formula	case	theory	remark	EB(Hf 4f7/2) (adsorbate-free surface E_vac = 0, calibrated to one experimental line) [eV]
amorphous HfO2 with a surface OH density of 6.7 nm⁻²	surface Hf atom (bonded to 6 O, and to N of the adsorbate; 1.5 Å below the adsorbate-free surface's top heavy atom) beside the adsorbed product of the step O-H* + Ta(NMe2)5 → O-Ta(NMe2)4* + HNMe2, θ = 0.84 nm⁻²	r2SCAN ΔSCF on r2SCAN+rVV10 geometries	its lab check passed, but had no case like this; one small patch, and a learned potential made the glass; its calibration, in a metal, may not carry over; the product may have lower forms; less sure for a transition metal in a compound	21.03